When orthorhombic FeBaNaH7 (Pmn21) is calculated with DFT-PBEsol, the largest longitudinal piezoelectric stress coefficient is 0.26 C/m² and the hydrostatic piezoelectric coefficient is 1.3 pC/N.

When monoclinic VO2F (Cc) is calculated with DFT-PBEsol, the largest longitudinal piezoelectric stress coefficient is 2.05 C/m², the largest longitudinal piezoelectric strain coefficient is 52.2 pC/N, the largest longitudinal piezoelectric voltage coefficient is 314.6 mV m/N, the largest piezoelectric shear coefficient is 72.6 pC/N, the hydrostatic piezoelectric coefficient is 37.7 pC/N and the largest coupling of a longitudinal thickness vibration is 52.9 %.